DFT results

Crystal & Symmetry & Functional & E_f [eV/atom] \\
\hline
CuSiO3 & Cmcm & r2SCAN+U & -2.2 \\